DFT results

Formula & Case & Theory & Remark & Result \\
\hline
SiO$_2$ on a 4H-SiC(11$\bar{2}$0) substrate & Si atom (bonded to 3 C at 1.84 to 1.87 Å and 1 O at 1.84 Å; 1.9 Å from the defect's centre; 2.3 Å into the 4H-SiC from the interface) at a C vacancy (charge +2; 2.2 Å into the 4H-SiC from the interface) in a stack & r2SCAN ΔSCF on HSE06 geometries & atoms' shifts narrowly missed their lab check; one small model of the interface; atoms move off their sites; the frozen core made Si's shifts 12% too large in test molecules & Si 2p binding energy shift with respect to the average in the interior of defect-free 4H-SiC 1.81 eV \\
SiO$_2$ on Si$_{0.5}$Ge$_{0.5}$(001) pseudomorphic to Si & Si atom (bonded to 4 O at 1.53 to 1.69 Å; 1.5 Å from the defect's centre; 4.0 Å into the amorphous SiO2 from the interface) at an O dangling bond (backed by one Si) (charge -1; 5.5 Å into the amorphous SiO2 from the interface) in a stack & r2SCAN ΔSCF on HSE06 geometries & atoms' shifts narrowly missed their lab check; one small model of the interface; the alloy is an ordered stand-in; the frozen core made Si's shifts 12% too large in test molecules & Si 2p core-level shift relative to the same atom in the defect-free structure -2.69 eV \\